First-principles data

Crystal & Symmetry & Case & Method & Remark & Result \\
\hline
La2O3 (amorphous) & - & reaction La-O + NH3 → La-NH2 + H-O of one molecule with one La-O bond, at one representative 2.46 Å La–O bond, attacked La coordinated by 7 O, leaving O by 4 La at 104°, 106° and 135° to that bond & r²SCAN+rVV10 & barely checked against measurements; a learned potential made the glass; other bonds change too; probably about 0.2 eV too low, to judge by coupled cluster on molecules; the search is unsure in glasses with a metal; the attacked bond doesn't fully break; includes a lasting rearrangement of the glass & barrier height ΔE‡ relative to the infinitely separated molecule and glass 0.71 eV \\
gaseous SiH3(NHtBu) & - & name: (tert-butylamino)silane & binary-encounter-Bethe (BEB) theory on G0W0 levels//ωB97X-D3(BJ) & not checked against measurements & position of the maximum in the electron ionisation cross-section 71 eV \\
diamond cubic Si & No. 227 & Se_Si-F_i complex, ground-state configuration in each charge state & DFT-HSE06 & - & V_rel (q = +1, EF = VBM) 16.7 Å3; V_rel (q = +1, EF = CBM) 13.8 Å3; gradient of formation energy against tensile biaxial strain, (001) plane, charge +1, p-type limit (EF at VBM) -128 meV/%; rate of change of the formation energy with uniaxial-stress tensile strain along [110], q = +1, Fermi energy at the valence band edge, lowest value over orientations -121 meV/%; maximum strain derivative of the defect formation energy over orientations, uniaxial tension along [110], charge state +1, Fermi level at the VBM 1 meV/% \\
interstitial O atom in the vicinity of the a-HfO2/a-Al2O3 interface & - & on the a-Al2O3 side, 0.9 Å from interface 2, bonds: 2 O at charge +2, 2 Al and 2 Hf at charge -2 & DFT-HSE06 & one site in one model; the defect moves or rebonds away from this site & integrated spin density in charge state 0 0.00 μB; minimum bond length at the O atom (O–Al bond), charge state 0 1.772 Å; IAO-based partial atomic charge on O at total charge 0 -0.84 e \\
monoclinic ZrO2 & - & Hf_Zr-La_Zr complex, charge 0, spin 1/2, about C1 symmetry, nucleus: Zr with 7 O at 2.04 to 2.25 Å, 3.19 Å from the atom with the most spin & PBEsol on HSE06 geometries & a lower, rearranged state exists; the isotropic part lacks core polarization & axial hyperfine parameter b of ⁹¹Zr (defined by A∥ = a + 2b) 0.09 MHz \\
amorphous mixed oxide of indium, gallium and zinc in the atomic proportions 4:1:1 & - & O atom (bonded to 3 In and 1 Ga; 3.34 Å from the defect) at an O vacancy holding two H (charge +2; as one H on metal and a hydroxyl; the missing O was bonded to 3 In and 1 Zn; nearest metals In at 2.1 Å, In at 2.3 Å, Zn at 2.3 Å, In at 2.6 Å and Ga at 3.3 Å) & DFT-r2SCAN & such values missed their lab check; a learned potential made the glass & ¹⁷O C_Q 2.27 MHz; electric field gradient asymmetry parameter 0.72 \\
zinc-blende GeSi & F-43m & K on Ge's site & DFT-HSE06 & a charge may not be stable; a further charge may be stable & highest stable defect charge state 1 e \\
gaseous W(CO)5(thf)⁻ & - & in loosely held pieces, anion of: pentacarbonyl(tetrahydrofuran)tungsten & ωB97M-V//ωB97X-D3(BJ) & - & multiplicity of the most stable spin state 2 \\
4H-SiC & No. 186 & B_C-Sc_Si complex, 4H polytype, charge 0, on the C site with 4 Si at 1.88 to 1.90 Å and the Si site with 4 C at 1.88 to 1.89 Å, atom: Si with 3 C at 1.86 to 1.91 Å and 1 B at 1.91 Å, 1.9 Å from the defect & HSE06 ΔSCF on r²SCAN geometries & such values missed their lab check; the frozen core may make Si's shifts 10 to 20% too large & Si 2p binding energy shift with respect to the corresponding site in the pristine bulk -0.24 eV; Si 2p core-level binding energy shift relative to the average over Si sites in the perfect crystal -0.26 eV \\
interstitial Sn atom in a-SiC:H with 42% H & - & q = +1, EF = Eg/2 above the VBM, average of the lowest-energy sites of all cells & DFT-r2SCAN & not checked against measurements; the glass is a bond-switching model & dissolution energy relative to bulk Sn 3.10 eV; solution energy relative to a free Sn atom -0.03 eV \\
amorphous InGaO_x (In/Ga = 2/1) & - & O atom (bonded to 1 In and 2 Ga; 3.24 Å from the defect) at an O vacancy (charge +2; the missing O was bonded to 3 In; nearest metals In at 2.3 Å, In at 2.6 Å, Ga at 2.9 Å, In at 3.3 Å and Ga at 3.4 Å) & DFT-r2SCAN & such values missed their lab check; a learned potential made the glass & ¹⁷O C_Q 5.77 MHz; electric field gradient asymmetry parameter 0.58 \\
amorphous mixed oxide of indium, gallium and zinc in the atomic proportions 10:1:1 & - & O atom (bonded to 2 In and 1 Zn; 2.78 Å from the defect) at an O vacancy (charge 0; the missing O was bonded to 2 Ga and 1 Zn; nearest metals Ga at 1.5 Å, Ga at 1.7 Å, Zn at 2.1 Å, Ga at 3.2 Å and In at 3.5 Å) & HSE06 on r²SCAN geometries & such values missed their lab check; a learned potential made the glass; it may ionize in a larger cell & ¹⁷O C_Q 3.42 MHz \\
Pca2_1 HfO2 (011) slab in vacuum (8 cation layers) & - & P ∥ c, 1 × (O → NH) per face, 37 Å² cell & HSE06 on r²SCAN+rVV10 geometries & not checked against measurements; the bare film is only metastable; it may have no barrier to the lower form; sensitive to the arrangement of H; only metastable & ionization potential change ΔI compared with the bare slab (bulk valence band top to vacuum level, both faces averaged) -0.18 eV \\
hydroxylated α-cristobalite SiO2(101) (single silanols, 4.9 OH/nm²) & - & reaction O-SiH2(NEt2)* + H2O → O-SiH(NEt2)(OH)* + H2 (co-reactant's ligand exchange; following O-H* + SiH2(NEt2)2 → O-SiH2(NEt2)* + HNEt2; the grafted Si is bonded to one O of the surface), A_cell = 1.63 nm² & HSE06-D3(BJ)//r²SCAN+rVV10 & r2SCAN+rVV10 missed its lab check on barriers; a higher saddle may lie on the way & transition-state energy above the adsorbed reactants 1.59 eV; ΔE‡ relative to separated reactants 0.87 eV; back-reaction barrier from the surface-bound products 1.43 eV \\
zinc-blende GaAs & No. 216 & Zn_i, charge state +1, 1 unpaired electron, free-carrier scattering neglected, defect concentration 1 × 10²⁰ cm⁻³, T = 300 K, RTA & r²SCAN + T-matrix and Boltzmann transport & this method missed its lab check on dopants that give free carriers; the defect's scattering is probably a little low; leaves out scattering by the defect's spin or reorientation & frequency below which phonons contribute 50% of κL 1.4 THz; phonon mean free path Λ corresponding to a normalized cumulative thermal conductivity of 50% 180 nm \\
cobalt adatom on magnesium (0001) & - & - & RPBE & the same calculation in r2SCAN+rVV10 missed its lab check on barriers; may be too low, as the atom has already sunk at this saddle & exchange-mechanism migration barrier of the adatom at the surface 0.406 eV \\
MgZnO2 (Pmc21) with Hf on 12.5% of the Mg sites (2.6×10²¹ cm⁻³) & - & ordered alloy, periodic array of neutral dopants, at the undoped r2SCAN lattice, site symmetry m, no spin-orbit coupling & LAK on r²SCAN geometries & not checked against measurements; the host is distorted throughout the cell & mean E − E_VBM of the Hf d level in the CB 6.65 eV; E_min − E_VBM for the Hf d level in the conduction band 5.42 eV; upper edge of the hafnium d resonance in the conduction band with respect to the valence-band maximum 9.70 eV; degree of filling of the Hf d-derived band lying in the conduction band 0.0 %; Hf weight (Hf d level in CB) 42 % \\
a single Rh adatom at an A step (with a square microfacet) of Pt(111) & - & - & RPBE & functionals disagree on its spin & adatom energy at the step bottom relative to the terrace -0.955 eV \\
perovskite CaTiO3 with 1 Mg_Ti and 1 W_Ti substitutions in 8 formula units & - & energetically preferred among sampled configurations, mechanically free, P1 structure & r²SCAN+rVV10 & not checked against measurements & mean calcium–ligand distance 2.459 Å; smallest nearest-neighbor distance around Ca 2.264 Å; effective co-ordination number of calcium 7.5; greatest distance of any Ca atom from its ideal site 0.34 Å; mean titanium–ligand distance 1.951 Å; smallest nearest-neighbor distance around Ti 1.865 Å \\
hydrogenated a-SiC containing 42 atom % H (Si40C44H60 supercell) & - & reaction Si-C + H2S → Si-SH + H-C of one molecule with one Si-C bond, one 1.9 Å bond picked as representative, attacked Si with 4 C and leaving C with 2 H + 2 Si at 106°/108°/109° to the bond, molecule alongside, before reacting & r²SCAN+rVV10 & the glass is a bond-switching model & atoms-in-molecules (AIM) charge on the Si undergoing attack 2.76 e; partial charge (Bader) on the leaving C -1.39 e; Bader charge on the S atom of the molecule 0.04 e; transferred-H Bader charge -0.02 e \\
rhombohedral Bi2Se3 & - & Zn_i, each chemical potential set to the energy per atom of the pure element & rev-vdW-DF2 with HSE06 band edges & a lower state may be missing; not checked against measurements & formation energy with the Fermi level at midgap -0.49 eV; equilibrium charge state for a mid-gap Fermi level 2 e \\
N:HfO2 (antipolar Pbca, N on 3.12% of anion sites, compensating V_O on 1.56% of O sites) & - & Hf32O61N2 cell, energetically most favorable orientation of this phase when held to the polar phase's (111) plane at 0% equibiaxial strain & DFT-PBEsol & not checked against measurements & min(apc, bpc, cpc) 4.999 Å; intermediate pseudocubic lattice parameter 5.072 Å; maximum pseudocubic lattice parameter 5.216 Å \\
aqueous conversion of [Mo(C2H5O7P2)(OH)(H2O)3]⁻ (octahedral, quartet, ligand bound by 2 phosphoryl O, protonated at alcohol O and phosphoryl O) to [Mo(C2H4O7P2)(H2O)4]⁻ (octahedral, quartet, ligand bound by 2 phosphoryl O, protonated at alcohol O) & - & balanced by liquid water; ligand, in any protonation state: 1-hydroxyethane-1,1-diphosphonate & ωB97M-V/SMD//B3LYP-D4 with no outer waters & not checked against measurements & standard Gibbs free energy change at 25 °C 5.5 kJ/mol \\
hydroxylated Al2O3(1-102) of the α phase, with 4.1 terminal and 4.1 bridging OH groups per nm² & - & reaction O-H* + TiCl4 → O-TiCl3* + HCl (first ligand exchange), A_cell = 1.22 nm² & r²SCAN+rVV10 & - & calculated thin-slab band gap with surface states for the starting surface 5.19 eV \\